DFT results

We ran GW (G0W0@r²SCAN) on ZrGeO4 (space group P4/nbm, no. 125) and found that its computed energy band gap is 5.49 eV.

When ZnPb5SeTe5 (space group P3m1, no. 156) is calculated with TPSSh, the computed energy band gap is 1.01 eV.

We ran LDA on Ga3PtRu2 (space group P4/mmm, no. 123) and found that its computed energy band gap is 0.00 eV.

We ran MVS on monoclinic benzene (C6H6) and found that its computed energy band gap is 4.97 eV.

When Zn2Hg2CdS5 (space group R3m, no. 160) (8 GPa) is calculated with HSE06, the computed energy band gap is 1.40 eV.

We ran HSE06 on Na2TeF6 (space group P-31m) (P-31m order with 33% unlike pairs) and found that its computed energy band gap is 3.47 eV.

When C9H6AuClN3PS3 (space group P-1, no. 2) (2 GPa) is calculated with HSE06+D3, the computed energy band gap is 3.88 eV.

We ran HSE06+D3 on LaF2I (space group R-3m, no. 166) ((0001) biaxial strain, ε = +1.5%) and found that its computed energy band gap is 4.91 eV.